First-principles data

We ran GGA-PBEsol on the (11-20) surface of CuPt-ordered GaAlAs2 in R3m (4.0 Å film) and found that its electron affinity is 3.79 eV. We ran HSE06@PBE on a (11-20)-oriented surface of wurtzite MgSe in #186 (thickness t = 6.3 Å) and found that its electron affinity is 2.99 eV. We ran rVV10 on a (001)-oriented surface of rutile F2Mg in #136 (thickness t = 10.7 Å) and found that its electron affinity is 2.14 eV. We ran RPBE on the (010) surface of Ga2AlP2As in Imm2 (7.8 Å film) and found that its electron affinity is 4.06 eV. We ran HSE06@PBE on the (100) surface of InAlP2 in P-4m2 (6.0 Å film) and found that its electron affinity is 4.62 eV. We ran GGA-PBE on a (110)-oriented surface of zinc blende CTi (thickness t = 10.0 Å) and found that its electron affinity is 3.33 eV. When a (110)-oriented surface of zinc blende BiIn (thickness t = 4.8 Å) is calculated with r²SCAN, the electron affinity is 3.66 eV. When a sheet of ZrSn2Se6 is calculated with HSE03, the electron affinity is 5.52 eV.